Simulation summary

compound, system, functional, remark, result
Ga-Zn-O in the amorphous phase (Ga:Zn at. ratio 1:2), "O vacancy (charge +1; the missing O was bonded to 1 Ga and 2 Zn; nearest metals Ga at 1.7 Å, Zn at 1.9 Å, Zn at 2.3 Å, Ga at 3.0 Å and Ga at 3.5 Å)", HSE06 on r2SCAN geometries, not checked against measurements; a learned potential made the glass; this form is never the stable one in HSE06, "overall ESR hyperfine broadening from In, Ga and H nuclei (standard deviation σ) 84.1 mT; rms width of the whole ESR spectrum from In, Ga and H hyperfine coupling with the dominant nucleus omitted 1.5 mT; participation ratio (PR) of the spin density as a fraction of a roughly 160-atom cell 0.039"
amorphous InGaZnO4 generated with a cooling rate of 3 K/ps, "O vacancy holding one H (charge 0; as H on metal; the missing O was bonded to 2 In, 1 Ga and 1 Zn; nearest metals In at 1.6 Å, Ga at 2.3 Å, Zn at 2.3 Å, In at 2.4 Å and Ga at 3.4 Å)", r²SCAN, not checked against measurements; a learned potential made the glass; it may ionize in a larger cell; this form is never the stable one in HSE06, "overall ESR hyperfine broadening from In, Ga and H nuclei (standard deviation σ) 744.8 mT; rms width of the whole ESR spectrum from In, Ga and H hyperfine coupling with the dominant nucleus omitted 13.0 mT; participation ratio (PR) of the spin density as a fraction of a roughly 170-atom cell 0.025"
amorphous phase of In-Ga-Zn-O with 2:1:1 cation stoichiometry, "interstitial H (charge 0; as H on metal; nearest metals Zn at 1.7 Å, In at 2.1 Å, Zn at 2.6 Å, In at 2.8 Å and In at 3.0 Å)", HSE06 on r2SCAN geometries, not checked against measurements; a learned potential made the glass; the structure isn't a minimum in HSE06; this form is never the stable one in HSE06, "overall ESR hyperfine broadening from In, Ga and H nuclei (standard deviation σ) 22.9 mT; rms width of the whole ESR spectrum from In, Ga and H hyperfine coupling with the dominant nucleus omitted 15.6 mT; participation ratio (PR) of the spin density as a fraction of a roughly 170-atom cell 0.042"
Ga-Zn-O in the amorphous phase (Ga:Zn at. ratio 1:1), "interstitial H (charge 0; as H on metal; nearest metals Zn at 1.8 Å, Zn at 1.9 Å, Ga at 2.5 Å, Ga at 3.2 Å and Zn at 3.5 Å)", HSE06 on r2SCAN geometries, not checked against measurements; a learned potential made the glass; the structure isn't a minimum in HSE06; this form is never the stable one in HSE06, "overall ESR hyperfine broadening from In, Ga and H nuclei (standard deviation σ) 16.5 mT; rms width of the whole ESR spectrum from In, Ga and H hyperfine coupling with the dominant nucleus omitted 1.7 mT; participation ratio (PR) of the spin density as a fraction of a roughly 160-atom cell 0.034"
amorphous phase of In-Ga-Zn-O with 1:3:2 cation stoichiometry, "O vacancy (charge +1; the missing O was bonded to 2 In, 1 Ga and 1 Zn; nearest metals In at 2.1 Å, Zn at 2.2 Å, In at 2.4 Å, Ga at 3.0 Å and Zn at 3.1 Å)", LAK on r2SCAN geometries, not checked against measurements; a learned potential made the glass; this form is never the stable one in HSE06, "overall ESR hyperfine broadening from In, Ga and H nuclei (standard deviation σ) 239.6 mT; rms width of the whole ESR spectrum from In, Ga and H hyperfine coupling with the dominant nucleus omitted 18.2 mT; participation ratio (PR) of the spin density as a fraction of a roughly 170-atom cell 0.063"
amorphous phase of In-Ga-Zn-O with 2:3:1 cation stoichiometry, "O vacancy (charge +1; the missing O was bonded to 1 In, 1 Ga and 2 Zn; nearest metals Zn at 1.9 Å, Zn at 1.9 Å, Ga at 2.0 Å, In at 2.4 Å and In at 3.3 Å)", HSE06 on r2SCAN geometries, not checked against measurements; a learned potential made the glass; the structure isn't a minimum in HSE06; this form is never the stable one in HSE06, "overall ESR hyperfine broadening from In, Ga and H nuclei (standard deviation σ) 9.3 mT; rms width of the whole ESR spectrum from In, Ga and H hyperfine coupling with the dominant nucleus omitted 7.5 mT; participation ratio (PR) of the spin density as a fraction of a roughly 170-atom cell 0.046"
amorphous Ga2O3 (a-Ga2O3), "interstitial H (charge 0; as H on metal; nearest metals Ga at 1.8 Å, Ga at 2.3 Å, Ga at 2.7 Å, Ga at 3.0 Å and Ga at 3.0 Å)", LAK on r2SCAN geometries, not checked against measurements; a learned potential made the glass; this form is never the stable one in HSE06, "overall ESR hyperfine broadening from In, Ga and H nuclei (standard deviation σ) 17.1 mT; rms width of the whole ESR spectrum from In, Ga and H hyperfine coupling with the dominant nucleus omitted 5.5 mT; participation ratio (PR) of the spin density as a fraction of a roughly 180-atom cell 0.017"
amorphous phase of In-Ga-Zn-O with 1:3:6 cation stoichiometry, "O vacancy (charge +1; the missing O was bonded to 1 In, 1 Ga and 2 Zn; nearest metals Ga at 1.9 Å, Zn at 2.0 Å, Zn at 2.3 Å, In at 2.8 Å and Ga at 3.5 Å)", HSE06 on r2SCAN geometries, not checked against measurements; a learned potential made the glass; this form is never the stable one in HSE06, "overall ESR hyperfine broadening from In, Ga and H nuclei (standard deviation σ) 41.5 mT; rms width of the whole ESR spectrum from In, Ga and H hyperfine coupling with the dominant nucleus omitted 8.4 mT; participation ratio (PR) of the spin density as a fraction of a roughly 150-atom cell 0.051"
In-Ga-O in the amorphous phase (In:Ga at. ratio 1:2), "O vacancy holding one H (charge 0; as H on metal; the missing O was bonded to 2 Ga; nearest metals Ga at 1.6 Å, Ga at 1.9 Å, Ga at 2.6 Å, In at 3.2 Å and Ga at 3.5 Å)", HSE06 on r2SCAN geometries, not checked against measurements; a learned potential made the glass; it may ionize in a larger cell; this form is never the stable one in HSE06, "overall ESR hyperfine broadening from In, Ga and H nuclei (standard deviation σ) 153.5 mT; rms width of the whole ESR spectrum from In, Ga and H hyperfine coupling with the dominant nucleus omitted 12.2 mT; participation ratio (PR) of the spin density as a fraction of a roughly 180-atom cell 0.020"
In-Ga-O in the amorphous phase (In:Ga at. ratio 1:1), "O vacancy (charge +1; the missing O was bonded to 2 In and 1 Ga; nearest metals In at 2.0 Å, Ga at 3.1 Å, In at 3.1 Å, Ga at 3.2 Å and Ga at 3.2 Å)", LAK on r2SCAN geometries, not checked against measurements; a learned potential made the glass; this form is never the stable one in HSE06, "overall ESR hyperfine broadening from In, Ga and H nuclei (standard deviation σ) 806.5 mT; rms width of the whole ESR spectrum from In, Ga and H hyperfine coupling with the dominant nucleus omitted 14.7 mT; participation ratio (PR) of the spin density as a fraction of a roughly 180-atom cell 0.019"
In-Ga-O in the amorphous phase (In:Ga at. ratio 1:5), "O vacancy holding one H (charge 0; as H on metal; the missing O was bonded to 3 Ga; nearest metals Ga at 1.7 Å, Ga at 1.9 Å, Ga at 2.2 Å, In at 3.1 Å and Ga at 3.4 Å)", r²SCAN, not checked against measurements; a learned potential made the glass; this form is never the stable one in HSE06, "overall ESR hyperfine broadening from In, Ga and H nuclei (standard deviation σ) 663.5 mT; rms width of the whole ESR spectrum from In, Ga and H hyperfine coupling with the dominant nucleus omitted 11.7 mT; participation ratio (PR) of the spin density as a fraction of a roughly 180-atom cell 0.029"
Ga-Zn-O in the amorphous phase (Ga:Zn at. ratio 1:5), "O vacancy holding one H (charge 0; as H on metal; the missing O was bonded to 1 Ga and 2 Zn; nearest metals Zn at 1.8 Å, Zn at 2.1 Å, Zn at 2.7 Å, Zn at 2.8 Å and Ga at 2.8 Å)", r²SCAN, not checked against measurements; a learned potential made the glass; the structure isn't a minimum in HSE06; this form is never the stable one in HSE06, "overall ESR hyperfine broadening from In, Ga and H nuclei (standard deviation σ) 41.3 mT; rms width of the whole ESR spectrum from In, Ga and H hyperfine coupling with the dominant nucleus omitted 1.1 mT; participation ratio (PR) of the spin density as a fraction of a roughly 150-atom cell 0.054"